Compound  Case  Method  Remark  Result
β-Si₃N₄ (101̄0) facet functionalized with NH₂ at 4.5/nm² and NH at 4.5/nm²  Cl atom (bonded to Si; one of 4 alike) of intact adsorbed SiCl4, at a coverage of 0.76/nm²  HSE06 ΔSCF on r2SCAN+rVV10 geometries  not checked against measurements  Cl 2p3/2 BE shift (reference: Cl attached to Si in SiCl₄ vapor) -4.30 eV
clean (010)-oriented NiSi surface (Pnma convention, b shorter than a and c)  Cl atom (bonded to Si and Ni of the surface) of reacted NbCl5 (split into Cl3Nb (on Ni and Si), Cl (on Si) and Cl (on Ni and Si)), at a coverage of 0.89/nm²  r2SCAN ΔSCF on r2SCAN+rVV10 geometries  not checked against measurements; the thin slab distorts; the surface is metastable, as it has a lower form; other products may be lower  ΔEB(Cl 2p3/2) + Φ(adsorbate-free surface), relative to the average over 5 Cl bonded to Nb in gaseous NbCl₅ -2.87 eV; initial-state part of the Cl 2p3/2 shift (relative to Cl bonded to Nb in gaseous NbCl5, a mean over 5 such atoms, after adding the adsorbate-free surface's work function) -0.66 eV; final-state (screening) part of the Cl 2p3/2 shift (relative to Cl bonded to Nb in gaseous NbCl5, a mean over 5 such atoms, after adding the adsorbate-free surface's work function) -2.21 eV
bare monoclinic ZrO2(-111)  Cl atom (bonded to Si; Cl-Si 2.21 Å) of intact adsorbed Si2Cl6, coverage 0.75 per nm²  HSE06 ΔSCF on r2SCAN+rVV10 geometries  not checked against measurements; at best metastable, as a reacted form is lower  Cl 2p3/2 BE shift (reference: Cl attached to Si in Si₂Cl₆ vapor) -3.21 eV
bare Mo(110)  Cl atom (bonded to 3 Mo of the surface; one of 3 alike) of reacted NbCl5 (split into Cl2Nb (on Mo) and 3 × Cl (on Mo)), coverage 0.89 per nm²  r2SCAN ΔSCF on r2SCAN+rVV10 geometries  not checked against measurements; other products may be lower  ΔEB(Cl 2p3/2) + Φ(adsorbate-free surface), relative to the average over 5 Cl bonded to Nb in gaseous NbCl₅ -1.79 eV; initial-state part of the Cl 2p3/2 shift (relative to Cl bonded to Nb in gaseous NbCl5, a mean over 5 such atoms, after adding the adsorbate-free surface's work function) 0.73 eV; final-state (screening) part of the Cl 2p3/2 shift (relative to Cl bonded to Nb in gaseous NbCl5, a mean over 5 such atoms, after adding the adsorbate-free surface's work function) -2.52 eV
fluorinated rutile SnO₂(110) slab with 4.7 singly coordinated and 4.7 bridge-bonded F atoms per nm² of surface  Cl atom (in Cl2MoO2; bonded to Mo; one of 2 alike) of reacted MoO2Cl2 (turned into Cl2FMoO2 (with F from the slab, on F and Sn)), at a coverage of 0.78/nm²  PBEsol ΔSCF on r2SCAN+rVV10 geometries  not checked against measurements; other products may be lower  Cl 2p3/2 BE shift (reference: Cl attached to Mo in MoO₂Cl₂ vapor) -1.86 eV
bare, unpassivated (001) surface of the monoclinic polymorph of HfO₂  Cl atom (bonded to Si, and to 2 Hf of the surface; one of 2 alike) of intact adsorbed SiCl4, at a coverage of 0.95/nm²  r2SCAN ΔSCF on r2SCAN+rVV10 geometries  not checked against measurements; the surface is metastable, as it has a lower form; at best metastable, as a reacted form is lower  Cl 2p3/2 BE shift (reference: Cl attached to Si in SiCl₄ vapor) -2.06 eV; Cl 2p3/2 binding-energy shift excluding final-state relaxation, relative to Cl bound to Si in gaseous SiCl₄ -0.45 eV; final-state relaxation contribution to the Cl 2p3/2 chemical shift from chlorine bonded to silicon in the free SiCl₄ molecule -1.61 eV
Ge(100)-2×1 surface saturated with H–Ge–Ge–OH dimers, all oriented the same way within a row  Cl atom (bonded to Ge of the surface; accepting an H bond from O) of reacted HCl (split into Cl (on Ge) and H2O (with OH from the slab, with no bond to the surface)), at a coverage of 0.78/nm²  HSE06 ΔSCF on r2SCAN+rVV10 geometries  not checked against measurements; other products may be lower  Cl 2p3/2 BE shift (reference: Cl attached to H in HCl vapor) -3.83 eV
(001)-oriented anatase TiO₂ after surface hydroxylation (4.7 × 10¹⁴ terminal OH groups/cm²)  Cl atom (bonded to Zr) of intact adsorbed ZrCl4, at a coverage of 0.78/nm²  r2SCAN ΔSCF on r2SCAN+rVV10 geometries  not checked against measurements; the real surface's full reconstruction is left out  Cl 2p3/2 BE shift (reference: Cl attached to Zr in ZrCl₄ vapor) -2.83 eV; Cl 2p3/2 binding-energy shift excluding final-state relaxation, relative to Cl bound to Zr in gaseous ZrCl₄ -1.52 eV; final-state relaxation contribution to the Cl 2p3/2 chemical shift from chlorine bonded to zirconium in the free ZrCl₄ molecule -1.31 eV
pristine bixbyite-type In₂O₃(111)  Cl atom (in Cl3Zr; bonded to Zr, and to In of the surface; one of 2 alike) of reacted ZrCl4 (split into Cl3Zr (on In and O) and Cl (on In)), at a coverage of 0.56/nm²  r2SCAN ΔSCF on r2SCAN+rVV10 geometries  not checked against measurements; other products may be lower  Cl 2p3/2 BE shift (reference: Cl attached to Zr in ZrCl₄ vapor) -2.21 eV; Cl 2p3/2 binding-energy shift excluding final-state relaxation, relative to Cl bound to Zr in gaseous ZrCl₄ -0.98 eV; final-state relaxation contribution to the Cl 2p3/2 chemical shift from chlorine bonded to zirconium in the free ZrCl₄ molecule -1.23 eV
bare W(110)  Cl atom (bonded to 3 W of the surface) of the adsorbed product of the step SiCl4 → SiCl3* + Cl*, coverage 0.88 per nm²  PBEsol ΔSCF on r2SCAN+rVV10 geometries  not checked against measurements; the product may have lower forms  ΔBE(Cl 2p3/2) vs. Cl bonded to Si in SiCl₄(g) (adsorbate-free surface work function Φ added) -2.17 eV
clean (101̄0)-oriented AlN surface  Cl atom (in Cl4Ta; bonded to Ta) of reacted TaCl5 (split into Cl4Ta (on Al and N) and Cl (on Al)), at a coverage of 1.08/nm²  PBEsol ΔSCF on r2SCAN+rVV10 geometries  not checked against measurements; other products may be lower  Cl 2p3/2 chemical shift referenced to gas-phase TaCl₅, mean of 5 Cl bonded to Ta -2.44 eV
hydroxylated α-Al₂O₃(0001) slab carrying 15.3 bridging OH groups per square nanometer of surface  Cl atom (in ClZr; bonded to Zr) of the adsorbed product of the step O-H* + (O)2ZrCl2* → (O)3ZrCl* + HCl (earlier: ZrCl4 binds at O-H and loses Cl as HCl, then the grafted group loses Cl as HCl to another O-H), at a coverage of 0.73/nm²  PBEsol ΔSCF on r2SCAN+rVV10 geometries  not checked against measurements; the product may have lower forms  Cl 2p3/2 BE shift (reference: Cl attached to Zr in ZrCl₄ vapor) -3.18 eV
uncovered (111) face of platinum  Cl atom (bonded to 3 Pt of the surface) of the adsorbed product of the step TiCl4 → TiCl3* + Cl*, at a coverage of 0.94/nm²  PBEsol ΔSCF on r2SCAN+rVV10 geometries  not checked against measurements; the program warned about the relaxation's electronic state; the product may have lower forms  ΔBE(Cl 2p3/2) vs. Cl bonded to Ti in TiCl₄(g) (adsorbate-free surface work function Φ added) -1.63 eV
clean Si-Co-Si trilayer-terminated CoSi₂(111)  Cl atom (in Cl3Ta; bonded to Ta, and to Co and Si of the surface) of reacted TaCl5 (split into Cl3Ta (on Co and Si), Cl (on Si) and Cl (on Co and Si)), at a coverage of 0.91/nm²  r2SCAN ΔSCF on r2SCAN+rVV10 geometries  not checked against measurements; other products may be lower  ΔEB(Cl 2p3/2) + Φ(adsorbate-free surface), relative to the average over 5 Cl bonded to Ta in gaseous TaCl₅ -1.31 eV; initial-state part of the Cl 2p3/2 shift (relative to Cl bonded to Ta in gaseous TaCl5, a mean over 5 such atoms, after adding the adsorbate-free surface's work function) 1.33 eV; final-state (screening) part of the Cl 2p3/2 shift (relative to Cl bonded to Ta in gaseous TaCl5, a mean over 5 such atoms, after adding the adsorbate-free surface's work function) -2.64 eV
bare hexagonal La2O3(0001)  Cl atom (bonded to 3 La of the surface) of reacted Si2Cl6 (split into Cl4Si2 (on La and O) and 2 × Cl (on La)), coverage 0.83 per nm²  HSE06 ΔSCF on r2SCAN+rVV10 geometries  not checked against measurements; other products may be lower; a little less sure, as it converged slowly  Cl 2p3/2 BE shift (reference: Cl attached to Si in Si₂Cl₆ vapor) -4.01 eV
amorphous SiO₂ surface at a coverage of 4.1 OH per nm²  Cl atom (in ClOV; bonded to V) of the adsorbed product of the step O-H* + O-VOCl2* → (O)2VOCl* + HCl (earlier: VOCl3 binds at O-H and loses Cl as HCl), at a coverage of 0.69/nm²  r2SCAN ΔSCF on r2SCAN+rVV10 geometries  not checked against measurements; one small patch, and a learned potential made the glass; the surface is metastable, as it has a lower form; the product may have lower forms  Cl 2p3/2 BE shift (reference: Cl attached to V in VOCl₃ vapor) -0.71 eV; Cl 2p3/2 binding-energy shift excluding final-state relaxation, relative to Cl bound to V in gaseous VOCl₃ -0.11 eV; final-state relaxation contribution to the Cl 2p3/2 chemical shift from chlorine bonded to vanadium in the free VOCl₃ molecule -0.60 eV
uncovered (111) face of rhodium  Cl atom (bonded to Ta) of intact adsorbed TaCl5, at a coverage of 1.01/nm²  PBEsol ΔSCF on r2SCAN+rVV10 geometries  not checked against measurements; a charge-transfer final state, so the main line may lie higher  ΔEB(Cl 2p3/2) + Φ(adsorbate-free surface), relative to the average over 5 Cl bonded to Ta in gaseous TaCl₅ -2.85 eV
Ir(111)-(2×2) with 0.25 ML of O in fcc sites  Cl atom (bonded to Ir of the surface; one of 3 alike) of reacted SnCl4 (split into ClSn (on Ir) and 3 × Cl (on Ir)), at a coverage of 0.98/nm²  r2SCAN ΔSCF on r2SCAN+rVV10 geometries  not checked against measurements; other products may be lower  ΔBE(Cl 2p3/2) vs. Cl bonded to Sn in SnCl₄(g) (adsorbate-free surface work function Φ added) -3.28 eV; Cl 2p3/2 BE shift, initial-state part (adsorbate-free surface WF added, reference: Cl bonded to Sn in gas-phase SnCl₄) -0.38 eV; Cl 2p3/2 BE shift due to final-state effects, referenced to Cl bound to Sn in SnCl₄ vapor (WF of the adsorbate-free surface added to the BE) -2.90 eV
clean cubic TaN(100) in a distorted geometry  Cl atom (bonded to Ti, and to Ta of the surface; one of 4 alike) of intact adsorbed TiCl4, at a coverage of 0.65/nm²  PBEsol ΔSCF on r2SCAN+rVV10 geometries  not checked against measurements; the thin slab distorts; the surface is metastable, as it has a lower form; the slab is probably too thin, so it may be 0.4 eV off  ΔBE(Cl 2p3/2) vs. Cl bonded to Ti in TiCl₄(g) (adsorbate-free surface work function Φ added) -3.13 eV
bare Si(100) in the p(2×2) buckled-dimer reconstruction  Cl atom (in Cl3Mo; bonded to Mo, and to Si of the surface; one of 2 alike) of reacted MoCl5 (split into Cl3Mo (on Si) and 2 × Cl (on Si)), at a coverage of 0.85/nm²  r2SCAN ΔSCF on r2SCAN+rVV10 geometries  not checked against measurements; other products may be lower  Cl 2p3/2 BE shift (reference: Cl attached to H in HCl vapor) -3.38 eV; Cl 2p3/2 binding-energy shift excluding final-state relaxation, relative to Cl bound to H in gaseous HCl 0.41 eV; final-state relaxation contribution to the Cl 2p3/2 chemical shift from chlorine bonded to hydrogen in the free HCl molecule -3.79 eV
GaN(101̄0) surface with every topmost Ga capped by one NH₂ and every topmost N by one H  Cl atom (bonded to Mo; Cl-Mo 2.56 Å) of intact adsorbed MoO2Cl2, at a coverage of 1.01/nm²  PBEsol ΔSCF on r2SCAN+rVV10 geometries  not checked against measurements  Cl 2p3/2 BE shift (reference: Cl attached to Mo in MoO₂Cl₂ vapor) -4.43 eV
fluorinated wurtzite-phase ZnO(101̄0) carrying 11.9 F/nm²  Cl atom (bonded to 2 Zn of the surface) of reacted SiH2Cl2 (split into ClFH2Si (with F from the slab, with no bond to the surface) and Cl (on Zn)), at a coverage of 0.75/nm²  HSE06 ΔSCF on r2SCAN+rVV10 geometries  not checked against measurements; the surface is metastable, as it has a lower form; other products may be lower  Cl 2p3/2 BE shift (reference: Cl attached to Si in SiH₂Cl₂ vapor) -0.97 eV
Ru(0001), with a quarter layer of O in hcp hollows (2×2)  Cl atom (in Cl3Si; bonded to Si; Cl-Si 2.05 Å) of the adsorbed product of the step Si2Cl6 → SiCl3* + SiCl3* (SiCl3 = trichlorosilyl), coverage 0.99 per nm²  RPBE ΔSCF on r2SCAN+rVV10 geometries  not checked against measurements; the product may have lower forms  ΔBE(Cl 2p3/2) vs. Cl bonded to Si in Si₂Cl₆(g) (adsorbate-free surface work function Φ added) -1.95 eV
clean (110)-oriented InP surface  Cl atom (in Cl3Si; bonded to Si; Cl-Si 2.03 Å; one of 4 alike) of the adsorbed product of the step Si2Cl6 → SiCl3* + SiCl3* (SiCl3 = trichlorosilyl), at a coverage of 0.68/nm²  HSE06 ΔSCF on r2SCAN+rVV10 geometries  not checked against measurements; the product may have lower forms  Cl 2p3/2 BE shift (reference: Cl attached to Si in Si₂Cl₆ vapor) -1.40 eV
bare Si₀.₅Ge₀.₅(100) in the p(2×2) buckled-dimer reconstruction  Cl atom (in ClH2Si; bonded to Si) of reacted SiH2Cl2 (split into ClH2Si (on Ge) and Cl (on Si)), at a coverage of 0.82/nm²  r2SCAN ΔSCF on r2SCAN+rVV10 geometries  not checked against measurements; one random arrangement of the alloy; other products may be lower  Cl 2p3/2 BE shift (reference: Cl attached to Si in SiH₂Cl₂ vapor) -1.88 eV; Cl 2p3/2 binding-energy shift excluding final-state relaxation, relative to Cl bound to Si in gaseous SiH₂Cl₂ 0.08 eV; final-state relaxation contribution to the Cl 2p3/2 chemical shift from chlorine bonded to silicon in the free SiH₂Cl₂ molecule -1.96 eV
bare MgO(100)  Cl atom (in Cl3Si; bonded to Si, and to Mg of the surface; Cl-Si 2.19 Å, Cl-surface Mg 2.67 Å; one of 2 alike) of the adsorbed product of the step Si2Cl6 → SiCl3* + SiCl3* (SiCl3 = trichlorosilyl), coverage 0.71 per nm²  r2SCAN ΔSCF on r2SCAN+rVV10 geometries  not checked against measurements; the product may have lower forms  Cl 2p3/2 BE shift (reference: Cl attached to Si in Si₂Cl₆ vapor) -3.20 eV; Cl 2p3/2 binding-energy shift excluding final-state relaxation, relative to Cl bound to Si in gaseous Si₂Cl₆ -2.04 eV; final-state relaxation contribution to the Cl 2p3/2 chemical shift from chlorine bonded to silicon in the free Si₂Cl₆ molecule -1.16 eV
uncovered (110) face of copper  Cl atom (in ClH2Si; bonded to Si) of the adsorbed product of the step SiH2Cl2 → SiH2Cl* + Cl*, at a coverage of 0.93/nm²  PBEsol ΔSCF on r2SCAN+rVV10 geometries  not checked against measurements; the product may have lower forms  ΔBE(Cl 2p3/2) vs. Cl bonded to Si in SiH₂Cl₂(g) (adsorbate-free surface work function Φ added) -2.95 eV
uncovered (111) face of aluminum  Cl atom (bonded to 2 Al of the surface; one of 2 alike) of the adsorbed product of the step WCl4* → WCl3* + Cl* (earlier: WCl5 dissociates at its bond to Cl), at a coverage of 0.91/nm²  RPBE ΔSCF on r2SCAN+rVV10 geometries  not checked against measurements; the product may have lower forms  ΔBE(Cl 2p3/2) vs. Cl bonded to H in HCl(g) (adsorbate-free surface work function Φ added) -4.35 eV
clean (110)-oriented In₀.₅Ga₀.₅As surface  Cl atom (in ClH2Si; bonded to Si) of reacted SiH2Cl2 (split into ClH2Si (on As) and Cl (on Ga)), at a coverage of 0.69/nm²  r2SCAN ΔSCF on r2SCAN+rVV10 geometries  not checked against measurements; the alloy is an ordered stand-in; other products may be lower  Cl 2p3/2 BE shift (reference: Cl attached to Si in SiH₂Cl₂ vapor) -1.58 eV; Cl 2p3/2 binding-energy shift excluding final-state relaxation, relative to Cl bound to Si in gaseous SiH₂Cl₂ 0.60 eV; final-state relaxation contribution to the Cl 2p3/2 chemical shift from chlorine bonded to silicon in the free SiH₂Cl₂ molecule -2.18 eV
bare (010)-oriented β-Ga₂O₃ surface  Cl atom (in Cl3Hf; bonded to Hf) of reacted HfCl4 (split into Cl3Hf (on Ga and O) and Cl (on Ga)), at a coverage of 0.73/nm²  HSE06 ΔSCF on r2SCAN+rVV10 geometries  not checked against measurements; the surface is metastable, as it has a lower form; other products may be lower  Cl 2p3/2 BE shift (reference: Cl attached to Hf in HfCl₄ vapor) -2.43 eV